When a freestanding sheet of HfSeH2 (No. 166) (number of layers: 1) is calculated with r²SCAN+D3(BJ), the cleaving energy is 0.41 J m⁻².
When Ge substituting for N (5-fold site) in CsLi2H6N3 (Cmcm) (1 in 12) is calculated with PBEsol+D3(BJ) (remark: doubtful: it includes the strain energy of another functional's geometry), the substitution energy is 2.74 eV.
We ran r²SCAN+D3(BJ) on ZnSbI (No. 11) and found that its photon energy at which the absorption coefficient reaches 10 μm⁻¹ is 2.172 eV, its 589 nm reflectivity is 29.73 %, its 589 nm refractive index is 3.347, its imaginary part of the refractive index at 589 nm is 0.396, its 193 nm refractive index is 1.230 and its imaginary part of the refractive index at 193 nm is 1.600.
We ran HSE06 on GaZn3Sr3 (No. 2) and found that its average DOS within approximately ±0.4 eV of the Fermi level is 0.552 states/eV per atom.
We ran HSE06 on Ti_Ga in Ga2S2Te (No. 109) (1 of 12 replaced) and found that its length of lattice vector a is 7.193 Å, its c-axis lattice parameter is 10.33 Å, its average bond length at the dopant site (4 nearest neighbors) is 2.454 Å and its ΔV/V (per-atom volumes) is 1.369 %.
When Nb_Zr in Fe3MoZr2 (No. 166) (1 of 12 replaced) is calculated with r²SCAN, the substitution energy is 0.47 eV.
We ran GGA-PBEsol on a neutral Rh vacancy (14-fold site) in Mg2VRh5B2 (P4/mbm) (40-atom cell) (remark: doubtful: a label or description may not fit the structure that was computed) and found that its average DOS within approximately ±0.4 eV of the Fermi level is 0.444 states/eV per atom, its spin polarisation of the electronic states near the Fermi level is 14.57 %, its M_tot per cell is 1.978 Bohr magnetons and its maximum local spin moment is 0.460 Bohr magnetons.
We ran revTPSS on CrSb3Se4S4 (C2/m) and found that its average DOS within approximately ±0.4 eV of the Fermi level is 0.297 states/eV per atom, its spin polarisation of the electronic states near the Fermi level is -1.64 % and its maximum local spin moment is 2.575 Bohr magnetons.
We ran PET-OMat-S (machine-learned potential) on BiCdSb (No. 156) and found that its shear modulus (VRH average) is 7.75 GPa, its E_VRH is 21.29 GPa, its C11 is 44.77 GPa, its C12 is 28.13 GPa, its C13 is 24.21 GPa and its C33 is 26.69 GPa.
We ran MACE-MPA-0 (machine-learned potential) on the CoRh(001) surface (No. 12) (4.3 Å thick film) and found that its specific surface energy is 2.20 J m⁻².
We ran LDA on S_Se (q = 0) (site 5 of 5) in a sheet of Sn4TiS5Se5 (30-atom host supercell) (remark: doubtful) and found that its EA is 5.99 eV.
When the Ir2La3Ca2(110) surface (No. 12) (7.5 Å thick film) is calculated with TASK, the work function φ is 2.20 eV.